Computed values

1. LaAgCuIn3 (P-6m2, no. 187): LDA N(E) within ~0.2 eV of EF 0.365 states/eV per atom